Calculated properties

With r2SCAN with HSE06 band edges, we obtain for a LaC₂ contact to AlSb (001) (remark: this method failed its lab check) an electron Schottky barrier of 0.51 eV and a hole Schottky barrier of 1.06 eV.
With r2SCAN with HSE06 band edges, we obtain for a LaPt₅ contact to 6H-SiC (000-1) (remark: this method failed its lab check) an electron Schottky barrier of 1.00 eV and a hole Schottky barrier of 1.91 eV.
With r2SCAN+rVV10 with HSE06 band edges, we obtain for a cubic YPt₃ (110) contact on monoclinic In₆S₇ (100) (remark: this method failed a lab check: a barrier's change between two metals on one substrate) an electron Schottky barrier of 0.47 eV and a hole Schottky barrier of 0.24 eV.
Calculations on a cubic ScAl₃ (100) contact on cubic MgS (100) with r2SCAN+rVV10 with HSE06 band edges (remark: this method failed a lab check: a barrier's change between two metals on one substrate) yield an electron Schottky barrier of 1.00 eV and a hole Schottky barrier of 2.84 eV.
With r2SCAN+rVV10 with HSE06 band edges, we obtain for an orthorhombic Mo₂C (010) contact on tetragonal Cu₂ZnGeSe₄ (101) (remark: this method failed a lab check: a barrier's change between two metals on one substrate) an electron Schottky barrier of 0.15 eV and a hole Schottky barrier of 0.64 eV.
Calculations on a La contact to GaSb (001) with r2SCAN with HSE06 band edges (remark: this method failed a lab check: a barrier's change between two contacts on one III–V crystal; this method failed a lab check: a barrier's change between two nitrides or other such compounds on Si or Ge) yield an electron Schottky barrier of 0.05 eV and a hole Schottky barrier of 0.49 eV.
Calculations on a cubic Cu (100) contact on cubic RbGeI₃ (100) with r2SCAN+rVV10 with HSE06 band edges (remark: this method failed a lab check: a barrier's change between two metals on one substrate) yield an electron Schottky barrier of 0.34 eV and a hole Schottky barrier of 0.02 eV.
Calculations on the HfN (100)/1L-PtS₂ junction with r2SCAN+rVV10 with HSE06 band edges (remark: the sheet didn't stay whole; this method failed a lab check: a barrier's change between two contacts, against spectra) yield an electron Schottky barrier of 1.047 eV and a hole Schottky barrier of 1.603 eV.
Calculations on a cubic TiN (100) contact on trigonal CaI₂ (0001) with r2SCAN+rVV10 with HSE06 band edges (remark: this method failed a lab check: a barrier's change between two metals on one substrate) yield an electron Schottky barrier of 0.40 eV and a hole Schottky barrier of 3.87 eV.
With r2SCAN+rVV10 with HSE06 band edges, we obtain for a cubic HoTl (100) contact on tetragonal AlInP₂ (001) [zincblende (100)] (remark: this method failed a lab check: a barrier's change between two metals on one substrate; 4f levels left out) an electron Schottky barrier of 0.56 eV and a hole Schottky barrier of 1.63 eV.
Calculations on a Nb₃Te contact to Si (111) with r2SCAN with HSE06 band edges (remark: this method failed its lab check) yield an electron Schottky barrier of 0.66 eV and a hole Schottky barrier of 0.46 eV.
With r2SCAN+rVV10 with HSE06 band edges, we obtain for a cubic Ti₃AlN (111) contact on monoclinic CaGa₄O₇ (110) (remark: this method failed a lab check: a barrier's change between two metals on one substrate) an electron Schottky barrier of 0.32 eV and a hole Schottky barrier of 4.16 eV.
With r2SCAN+rVV10 with HSE06 band edges, we obtain for Pd(001) on WO3(001) (monoclinic tungsten trioxide structure) an electron Schottky barrier of 0.34 eV.
With r2SCAN+rVV10 with HSE06 band edges, we obtain for rock salt-type BaO (001) covered by Ir (001) an electron Schottky barrier of 1.90 eV.
With r2SCAN+rVV10 with HSE06 band edges, we obtain for Pt(111) on YAlO3(001) (orthorhombic perovskite structure) an electron Schottky barrier of 4.16 eV.
Calculations on a TaC contact to Si (001) with r2SCAN with HSE06 band edges (remark: this method failed its lab check) yield an electron Schottky barrier of 0.39 eV and a hole Schottky barrier of 0.73 eV.